{"formula": "HfTiSn2C4", "sg": "P3m1", "xc": "MS0", "E_form [eV/atom]": 0.3}
{"formula": "Ga2TaSbO8", "sg": "Cmmm", "xc": "r2SCAN meta-GGA", "hole conductivity effective mass (directional harmonic mean) [m0]": 1.595}
{"formula": "YSc2", "sg": "R-3m", "xc": "r2SCAN meta-GGA", "remark": "doubtful", "resistivity ρ at 300 K [μΩ·cm]": 105}
{"formula": "HfSn3O8", "sg": "C2/m", "xc": "r2SCAN meta-GGA", "lattice parameter a [angstrom]": 9.562, "length of lattice vector b [angstrom]": 6.421, "unit-cell edge length c [angstrom]": 4.781, "calculated density [g/cm³]": 7.497, "mean distance to the closest neighbouring atom [angstrom]": 2.062, "∠(a, c) of the conventional cell [deg]": 90.16}
{"formula": "wurtzite beryllium telluride", "sg": "P6_3mc", "measured": "BeTe (F-43m): band gap = 2.8 eV", "xc": "DD-RSH-CAM", "theoretical band gap [eV]": 3.1}
{"formula": "Zn2Sn2As3Sb", "sg": "C2", "xc": "SG4", "lowest optical-branch frequency at the BZ center (negative for an imaginary mode) [1/cm]": 48.63}
{"formula": "Ag2GaBSe3S", "sg": "P1", "xc": "HSE06 hybrid DFT", "average volume per atom [Å³ per atom]": 21}
{"formula": "α-VIr", "sg": "Cmmm", "case": "+2.4% uniaxial strain along [010], other dimensions held", "xc": "r2SCAN meta-GGA", "remark": "without LO-TO splitting", "ω_max(Γ) [1/cm]": 336}
{"formula": "BaMgTe2", "sg": "R3m", "xc": "PET-MAD-S 1.6 (machine-learned potential)", "B_0 [GPa]": 41}
{"formula": "Sb4Se3", "sg": "Pnma", "xc": "r2SCAN+D3(BJ)", "average volume per atom [Å³ per atom]": 33}
{"formula": "Zr2Ge", "sg": "P4/nmm", "xc": "HSE06 hybrid DFT", "average volume per atom [Å³ per atom]": 20}
{"formula": "ZrAuGe2", "sg": "P4/nmm", "xc": "HSE06 hybrid DFT", "average volume per atom [Å³ per atom]": 18}